Computed values

Formula; Space group; Method; Computed Eg [eV]
Na4Mg(SCN)6; P-31c; HSE; 5.41
Mg2TeSe; P4/mmm; HSE; 1.43
rhombohedral FrPaBr₆; R-3m, no. 166; HSE; 3.35
triclinic C₁₆H₁₃N₃O₄S₂; P-1, no. 2; HSE; 3.68
LiFe(SeO4)Cl; P21/m; HSE; 3.34
orthorhombic MnScSn₂Te₅; Cmc2₁, no. 36; HSE; 0.00
ZrPdAuGa; F-43m; HSE; 0.00
Zr4CoCu3; Pmm2; r²SCAN; 0.00
monoclinic NaCa₂PuTe₄; P2/m, no. 10; HSE; 1.53
C7H2Cl3N; P21/c; HSE; 4.33
orthorhombic SrCaCoF₇; Pnma, no. 62; HSE; 4.34
Cr3S4-type FeTi₂S₄; -; HSE; 0.38
FeSc(AsO4)2; I-4m2; HSE; 3.87
tetragonal Ca₂Ir₄Ge₃Sb; P-4m2, no. 115; r²SCAN; 0.00
monoclinic AgZn₂WO₆; P2₁/c, no. 14; HSE; 1.52
SrPbSnBr6; P42nm; r²SCAN+rVV10; 3.04
monoclinic C₂H₅N₄Cl; P2₁, no. 4; HSE; 5.19
Sr2Zn(SeO3)3; P-1; r²SCAN; 4.41
triclinic NaSr₂OsO₆; P-1, no. 2; HSE; 0.75
Y3ScTe4; Cmmm; HSE; 0.00
Cd(NO3)(OH); P21/c; HSE; 5.12
orthorhombic AgMnPaS₄; Imma, no. 74; HSE; 1.85
rhombohedral lead zirconate (PbZrO₃); R-3c, no. 167; HSE; 3.78
K4U3HfS8; R-3m; HSE; 0.00